Computed values

r2SCAN-D4//ωB97X-D3(BJ) predicts that the pre-reactive complex for gas-phase ligand exchange between SiH2(OCH3)2 and BH3 to form SiH3OCH3 and BH2OCH3 (spin-zero state) (remark: not checked against measurements) has an enthalpy at 298 K relative to the separated reactants of -78.1 kJ/mol.
BEEF-vdW on rev-vdW-DF2 geometries predicts that an ordered monolayer of the alkyne C8H6 (R-C≡CH → RCC* + ½ H2, R = phenyl) on clean Ir(111) (Γ = 3.93 molecules nm⁻², 2/cell) (remark: not checked against measurements) has a work function of the uncoated surface of 5.72 eV.